Simulation summary

clean β-Si3N4(0001) surface, surface N atom (bonded to 2 Si, and to Hf of the adsorbate; 0.4 Å below the adsorbate-free surface's top heavy atom; one of 3 alike) beside the adsorbed product of the step HfCl3* → HfCl2* + Cl* (earlier: HfCl4 dissociates at its bond to Cl), coverage 0.67 × 10¹⁴ cm⁻²
functional: HSE06 ΔSCF on r2SCAN+rVV10 geometries
remark: its lab check passed, but had no case like this; the surface is metastable, as it has a lower form; the product may have lower forms
core-level N 1s binding energy (from the vacuum level of the adsorbate-free surface, calibrated to one measured line): 401.89 eV
core-level N 1s binding-energy shift (relative to the substrate's own line): -0.76 eV